Simulation summary

When one impact of a neutral 50 eV Ar atom on fluorinated monoclinic HfO2(-111) at a coverage of 18.3 F nm⁻² (75° from the surface normal, b = 0.66 Å from F (1.8 Å above the top) and b = 1.29 Å from F (1.0 Å above the top), T_slab = 0 K, depth below the uppermost host atom, negative above) is calculated with r2SCAN molecular dynamics (remark: one trajectory, not a mean), the ΔPE at 99.2 fs is 12.49 eV, the ΔPE at 141.5 fs is 10.94 eV and the ΔPE at 389.2 fs is 7.71 eV.
When one impact of a neutral 25 eV Br atom on Si(100)-(2×1), with one Br on each dimer atom (incident along the normal, aimed at a point 0.1 Å from the highest Si atom, on a line that passes 0.77 Å from Br 2.1 Å above the top and 0.10 Å from Si at the top, slab at 0 K, depths below the host's highest atom, negative above it) is calculated with r2SCAN molecular dynamics (remark: one trajectory, not a mean), the ΔPE at 1.2 fs is -0.22 eV, the ΔPE at 9.2 fs is -0.26 eV, the ΔPE at 17.3 fs is -0.25 eV, the ΔPE at 25.4 fs is 0.89 eV, the ΔPE at 34.2 fs is 8.29 eV and the ΔPE at 37.3 fs is 10.20 eV.